{"compound": "a-InGaZnO4 at a low density of 5.24 g/cm³", "system": "O atom (bonded to 2 In and 1 Ga at 1.83 to 2.14 Å), sample 4, generated by quenching, no defect introduced", "method": "r2SCAN", "remark": "such values missed their lab check; a learned potential made the glass", "¹⁷O QCC (C_Q) [MHz]": 5.32, "electric field gradient asymmetry parameter": 0.31}
{"compound": "amorphous multicomponent oxide with In, Ga and Zn cations in a mole ratio of 2:1:1", "system": "O atom (bonded to 3 In and 1 Zn; 3.69 Å from the defect) at an O vacancy holding one H (charge +1; as H on metal; the missing O was bonded to 1 In and 2 Ga; nearest metals In at 1.9 Å, Ga at 2.4 Å, Ga at 2.7 Å, Zn at 3.2 Å and Zn at 3.3 Å)", "method": "HSE06 on r2SCAN geometries", "remark": "such values missed their lab check; a learned potential made the glass; the sign means little, as η is near 1", "¹⁷O QCC (C_Q) [MHz]": 2.87}
{"compound": "amorphous multicomponent oxide with In, Ga and Zn cations in a mole ratio of 5:1:3", "system": "O atom (bonded to 3 In; 2.00 Å from the defect) at interstitial H (charge +1; as a hydroxyl; nearest metals In at 2.6 Å, Zn at 2.6 Å, In at 2.6 Å, In at 2.6 Å and In at 2.7 Å)", "method": "r2SCAN", "remark": "such values missed their lab check; a learned potential made the glass", "¹⁷O QCC (C_Q) [MHz]": 3.69, "electric field gradient asymmetry parameter": 0.89}
{"compound": "amorphous multicomponent oxide with In, Ga and Zn cations in a mole ratio of 3:1:2", "system": "O atom (bonded to 3 In and 1 Zn at 2.11 to 2.23 Å), sample 3, generated by quenching, no defect introduced", "method": "r2SCAN with semicore states", "remark": "such values missed their lab check; a learned potential made the glass", "¹⁷O QCC (C_Q) [MHz]": 2.50}
{"compound": "amorphous In-Ga-Zn oxide (In:Ga:Zn = 4:1:1)", "system": "O atom (bonded to 3 In and 1 Zn; 2.87 Å from the defect) at interstitial H (charge -1; as H on metal; nearest metals In at 1.8 Å, In at 1.9 Å, Zn at 3.1 Å, In at 3.3 Å and Ga at 3.3 Å)", "method": "LAK on r2SCAN geometries", "remark": "such values missed their lab check; a learned potential made the glass; usually not the lowest form at this charge", "¹⁷O QCC (C_Q) [MHz]": -1.48}
{"compound": "amorphous In-Ga oxide (In:Ga = 1:1)", "system": "O atom (bonded to 3 In; 3.30 Å from the defect) at interstitial H (charge -1; as H on metal; nearest metals In at 1.7 Å, In at 2.0 Å, Ga at 3.2 Å, Ga at 3.5 Å and In at 3.5 Å)", "method": "HSE06 on r2SCAN geometries", "remark": "such values missed their lab check; a learned potential made the glass; usually not the lowest form at this charge; includes a lasting rearrangement of the glass", "¹⁷O QCC (C_Q) [MHz]": 4.48}
{"compound": "amorphous multicomponent oxide with In, Ga and Zn cations in a mole ratio of 4:2:3", "system": "O atom (bonded to 3 In and 1 Ga; 3.33 Å from the defect) at an O vacancy (charge 0; the missing O was bonded to 2 In and 2 Zn; nearest metals In at 1.7 Å, In at 2.2 Å, Zn at 2.2 Å, Zn at 2.6 Å and In at 3.4 Å)", "method": "HSE06 on r2SCAN geometries", "remark": "such values missed their lab check; a learned potential made the glass", "¹⁷O QCC (C_Q) [MHz]": 2.38}